We ran r2SCAN on HSE06 geometries on a platinum interstitial in cubic gallium arsenide (charge +1, spin 1/2, about C1 symmetry, nucleus: Ga with 4 As at 2.41 to 2.75 Å and 1 Pt at 2.49 Å, 2.75 Å from the atom with the most spin) and found that its net spin within the atom's Voronoi cell is 0.003 electrons.

When the gas-phase ion-pair formation e⁻ + Te(NEtMe)2 → Te(NEtMe)⁻ + NEtMe⁺ (rearranged) + e⁻ is calculated with ωB97M-V//ωB97X-D3(BJ) (remark: not checked against measurements), the thermochemical threshold at 0 K is 5.25 eV.

When Sr-Nb co-doped m-ZrO2 (P21/c), 6.25 cat% Sr and 12.5 cat% Nb (stress-free, one quasi-random Zr26Nb4Sr2O64 cell) is calculated with HSE06 (remark: not checked against measurements), the shortest edge length of the pseudo-cubic unit cell is 5.167 Å, the median of the three pseudocubic lattice parameters is 5.212 Å and the longest pseudocubic axis is 5.327 Å.

We ran LAK on r2SCAN geometries on an O atom (bonded to 1 Ga and 2 Zn; 3.55 Å from the defect) at an O vacancy (charge +2; the missing O was bonded to 2 Ga and 1 Zn; nearest metals Ga at 2.0 Å, Ga at 2.1 Å, Zn at 2.5 Å, Ga at 3.3 Å and Ga at 3.4 Å) in amorphous ternary oxide containing gallium and zinc in a mole ratio of 1 to 1 (remark: such values missed their lab check; a learned potential made the glass) and found that its ¹⁷O NMR quadrupolar coupling parameter C_Q is 4.83 MHz.

We ran HSE06 ΔSCF on r2SCAN+rVV10 geometries on a surface O atom (bonded to 2 H and 2 La; donating 2 H bonds to O; 0.3 Å above the adsorbate-free surface's top heavy atom) beside reacted acetic acid (split into C2H3O2 (on La) and H (on O)) on hydroxylated hexagonal La2O3(0001), with 10.0 OH per nm² (coverage 0.83 per nm²) (remark: its lab check passed, but had no case like this; one of several forms of this termination; the surface is metastable, as it has a lower form; other products may be lower; a little less sure, as it converged slowly) and found that its O 1s BE (vs. E_vac of the adsorbate-free surface, one-point calibration to experiment) is 536.12 eV.

When the reaction Zr(tfac)3* + F* + Htfac(g) → Zr(tfac)4* + HF(g) (tfac = trifluoroacetylacetonate) at the added Zr atom (originally bonded to 6 F) on β-ZrF4(100) with one added ZrF4 unit (1.54 nm² cell) is calculated with RPBE//r2SCAN+rVV10 (remark: not checked against measurements; a state may be metastable; crowded by its periodic images), the reaction energy of ligand uptake is 1.93 eV.

When antimony hopping between interstitial positions in Ni2Si (dinickel silicide) in Pnma (axes b < a < c) is calculated with r²SCAN, the Bader charge of Sb in the lowest-energy configuration is 0.36 e, the m_Sb, lowest-energy state is 0 μB, the defect relaxation volume in the ground state is 28.2 Å³, the d_min(Sb-Ni) in the lowest-energy configuration is 2.41 Å and the d_min(Sb-Si) in the lowest-energy configuration is 3.07 Å.

We ran optB88-vdW//rev-vdW-DF2 on the reaction Rh(C2H4)2(acac)* → Rh(C2H4)2* + acac* on Rh(211) precovered with 7.3 CO per nm² (1.78 nm² cell, acac: acetylacetonate) (remark: the same calculation in rev-vdW-DF2 missed its lab check on clean surfaces' barriers; the barrier may be far too high, as the path may not begin at the reactant's lowest pose; a lower path may have been missed) and found that its activation energy (Ea) relative to the adsorbed reactant state is 0.88 eV and its Ea,app (from the gas-phase reactant) is -0.95 eV.

When the etch step (*O)3Si(OH) + HF(g) + H2O(g) → (*O)2SiF(OH) + *OH + H2O(g) (HF breaking the Si-O back bond, with H2O as the proton's relay) on α-quartz SiO2(10-10) with 7.6 vicinal silanols per nm² (1.31 nm² cell) is calculated with r2SCAN+rVV10, the Si-F distance at the transition state (a bond that the reaction forms) is 1.81 Å, the O-H bond length at the saddle point, shorter of two new bonds is 1.03 Å, the transition-state O-H distance, longer of the two bonds made is 1.70 Å, the fluorine–hydrogen separation in the transition state for the bond that breaks is 1.48 Å, the oxygen–hydrogen separation in the transition state for the bond that breaks is 1.01 Å and the silicon–oxygen separation in the transition state for the bond that breaks is 1.74 Å.

When SiH2I adsorbed on silicon-terminated RhSi(011) with the MnP structure (lattice axes b < a < c) and a precoverage of 8.8 Cl per nm² (1.58 nm² cell) is calculated with r2SCAN+rVV10//rev-vdW-DF2 (remark: the same calculation in rev-vdW-DF2 missed its lab check on clean surfaces), the formation energy (gas-phase references: SiH4, HI, H2) is -2.10 eV and the adsorption energy difference from the bare surface (positive if weaker) is 0.38 eV.

When an O atom (neighbours Ga at 1.85 Å (which has 4 O), In at 2.11 Å (6 O), In at 2.19 Å (4 O); 2.78 Å from the defect) at interstitial H (charge -1; as H on metal; nearest metals In at 1.8 Å, In at 1.9 Å, In at 3.1 Å, In at 3.3 Å and Ga at 3.4 Å) in amorphous phase of In-Ga-Zn-O with 3:1:1 cation stoichiometry is calculated with HSE06 on r2SCAN geometries (remark: such values missed their lab check; a learned potential made the glass; usually not the lowest form at this charge), the ¹⁷O NMR quadrupolar coupling parameter C_Q is -4.66 MHz and the EFG asymmetry parameter η is 0.88.

We ran harmonic transition-state theory on r2SCAN+rVV10//rev-vdW-DF2 on the Al(CH3CH(CH2)CH3)3* → Al(CH3CH(CH2)CH3)2* + CH3CH(CH2)CH3* step on Al3Sc(111) with mixed Al/Sc termination and a preadsorbed Cl layer of 6.9 atoms nm⁻² (2.03 nm² cell) (remark: the same calculation in rev-vdW-DF2 missed its lab check on clean surfaces' barriers; the layer rearranges into a higher form than its reference, and a lower one may exist; any barrier to entering the layer is left out; may be too fast, as any rise to the separated fragments isn't counted) and found that its log10 γ (reaction probability per gas-phase collision with the surface, no blocking by the layer, 300 °C) is -7.1.